First-principles data

| Formula | Symmetry | Case | Theory | Largest shift of a host atom [Å] |
|---|---|---|---|---|
| NaSb | #14 | neutral O at an interstitial site, 32-atom cell | DFT-r2SCAN | 0.626 |